DFT results

When HfMoAs in P-62m is calculated with PET-OMat-S (machine-learned potential), the bulk elastic modulus is 181 GPa.
When Zr4Zn6AlSn5 in Fmmm is calculated with SevenNet-l3i5 (machine-learned potential), the bulk elastic modulus is 77 GPa.